DFT results

r²SCAN gives Co3Ge (P63/mmc) an absorptive part of the interband relative permittivity at 3 eV of 11 and an absorptive part of the interband relative permittivity at 5 eV of 7.4.

r2SCAN+rVV10 predicts that IrCsP (No. 129) has an absorptive part of the interband relative permittivity at 0.5 eV of 13, an absorptive part of the interband relative permittivity at 0.75 eV of 6.6, an absorptive part of the interband relative permittivity at 1 eV of 5.8, an absorptive part of the interband relative permittivity at 1.25 eV of 5.7, an absorptive part of the interband relative permittivity at 1.5 eV of 5.8 and an absorptive part of the interband relative permittivity at 2 eV of 4.7.

r²SCAN predicts that Ca<sub>2</sub>LiGe<sub>3</sub> (No. 58) has an absorptive part of the interband relative permittivity at 3 eV of 13 and an absorptive part of the interband relative permittivity at 5 eV of 8.1.

r²SCAN gives Ni2AlSi (P4/mmm) an absorptive part of the interband relative permittivity at 0.5 eV of 13, an absorptive part of the interband relative permittivity at 0.75 eV of 17, an absorptive part of the interband relative permittivity at 1 eV of 16, an absorptive part of the interband relative permittivity at 1.25 eV of 12, an absorptive part of the interband relative permittivity at 1.5 eV of 12 and an absorptive part of the interband relative permittivity at 2 eV of 19.

r²SCAN predicts that AgTiHf<sub>2</sub> (No. 123) has an absorptive part of the interband relative permittivity at 0.5 eV of 62, an absorptive part of the interband relative permittivity at 0.75 eV of 38, an absorptive part of the interband relative permittivity at 1 eV of 28, an absorptive part of the interband relative permittivity at 1.25 eV of 35, an absorptive part of the interband relative permittivity at 1.5 eV of 44 and an absorptive part of the interband relative permittivity at 2 eV of 26.

r²SCAN gives NiCu2Zn (I-4m2) an absorptive part of the interband relative permittivity at 3 eV of 9.2 and an absorptive part of the interband relative permittivity at 5 eV of 7.0.

r²SCAN predicts that HfZn2Al (P4/mmm) has an absorptive part of the interband relative permittivity at 0.5 eV of 19, an absorptive part of the interband relative permittivity at 0.75 eV of 21, an absorptive part of the interband relative permittivity at 1 eV of 19, an absorptive part of the interband relative permittivity at 1.25 eV of 20, an absorptive part of the interband relative permittivity at 1.5 eV of 17 and an absorptive part of the interband relative permittivity at 2 eV of 18.

r²SCAN predicts that Ga<sub>2</sub>Pd<sub>2</sub>Sc (No. 59) has an absorptive part of the interband relative permittivity at 0.5 eV of 62, an absorptive part of the interband relative permittivity at 0.75 eV of 42, an absorptive part of the interband relative permittivity at 1 eV of 36, an absorptive part of the interband relative permittivity at 1.25 eV of 25, an absorptive part of the interband relative permittivity at 1.5 eV of 18 and an absorptive part of the interband relative permittivity at 2 eV of 14.

r²SCAN gives Ba2AuAl7 (P4mm) an absorptive part of the interband relative permittivity at 3 eV of 17 and an absorptive part of the interband relative permittivity at 5 eV of 4.7.

r²SCAN gives CuZrGe<sub>2</sub> (No. 129) an absorptive part of the interband relative permittivity at 0.5 eV of 32, an absorptive part of the interband relative permittivity at 0.75 eV of 24, an absorptive part of the interband relative permittivity at 1 eV of 26, an absorptive part of the interband relative permittivity at 1.25 eV of 33, an absorptive part of the interband relative permittivity at 1.5 eV of 27 and an absorptive part of the interband relative permittivity at 2 eV of 23.

r²SCAN gives ThNiAl4Si2 (P4/mmm) an absorptive part of the interband relative permittivity at 3 eV of 21 and an absorptive part of the interband relative permittivity at 5 eV of 9.0.

r²SCAN predicts that In<sub>2</sub>Pt (No. 12) has an absorptive part of the interband relative permittivity at 0.5 eV of 64, an absorptive part of the interband relative permittivity at 0.75 eV of 54, an absorptive part of the interband relative permittivity at 1 eV of 38, an absorptive part of the interband relative permittivity at 1.25 eV of 32, an absorptive part of the interband relative permittivity at 1.5 eV of 25 and an absorptive part of the interband relative permittivity at 2 eV of 20.

r²SCAN predicts that TmCoGa5 (P4/mmm) has an absorptive part of the interband relative permittivity at 3 eV of 23 and an absorptive part of the interband relative permittivity at 5 eV of 8.0.

r²SCAN gives Zr2Se2S (Immm) an absorptive part of the interband relative permittivity at 0.5 eV of 16, an absorptive part of the interband relative permittivity at 0.75 eV of 4.7, an absorptive part of the interband relative permittivity at 1 eV of 3.7, an absorptive part of the interband relative permittivity at 1.25 eV of 3.2, an absorptive part of the interband relative permittivity at 1.5 eV of 3.5 and an absorptive part of the interband relative permittivity at 2 eV of 6.4.

r²SCAN gives Sc3Pt4Ge4 (Immm) an absorptive part of the interband relative permittivity at 3 eV of 18 and an absorptive part of the interband relative permittivity at 5 eV of 9.6.

r²SCAN predicts that VRu2Ir (P1) has an absorptive part of the interband relative permittivity at 0.5 eV of 102, an absorptive part of the interband relative permittivity at 0.75 eV of 84, an absorptive part of the interband relative permittivity at 1 eV of 74, an absorptive part of the interband relative permittivity at 1.25 eV of 58, an absorptive part of the interband relative permittivity at 1.5 eV of 50 and an absorptive part of the interband relative permittivity at 2 eV of 49.

r²SCAN gives Zn<sub>4</sub>AgFe (No. 123) an absorptive part of the interband relative permittivity at 3 eV of 17 and an absorptive part of the interband relative permittivity at 5 eV of 5.4.

r²SCAN predicts that RuMn<sub>2</sub>Ti<sub>3</sub> (No. 123) has an absorptive part of the interband relative permittivity at 3 eV of 21 and an absorptive part of the interband relative permittivity at 5 eV of 12.

r²SCAN predicts that La2Pd7Al12 (P-6) has an absorptive part of the interband relative permittivity at 3 eV of 16 and an absorptive part of the interband relative permittivity at 5 eV of 7.3.

r²SCAN predicts that Zn<sub>4</sub>Ag (No. 71) has an absorptive part of the interband relative permittivity at 0.5 eV of 104, an absorptive part of the interband relative permittivity at 0.75 eV of 75, an absorptive part of the interband relative permittivity at 1 eV of 40, an absorptive part of the interband relative permittivity at 1.25 eV of 34, an absorptive part of the interband relative permittivity at 1.5 eV of 29 and an absorptive part of the interband relative permittivity at 2 eV of 15.

r²SCAN predicts that AgAu3Sn (Cmcm) has an absorptive part of the interband relative permittivity at 3 eV of 9.2 and an absorptive part of the interband relative permittivity at 5 eV of 5.0.

r²SCAN predicts that RhPt3Zn (Cmcm) has an absorptive part of the interband relative permittivity at 3 eV of 15 and an absorptive part of the interband relative permittivity at 5 eV of 4.7.

r2SCAN+rVV10 gives AuSr<sub>2</sub>P<sub>2</sub> (No. 12) an absorptive part of the interband relative permittivity at 3 eV of 11 and an absorptive part of the interband relative permittivity at 5 eV of 6.0.

r²SCAN predicts that CaPdAlGe2 (I-4m2) has an absorptive part of the interband relative permittivity at 3 eV of 18 and an absorptive part of the interband relative permittivity at 5 eV of 9.2.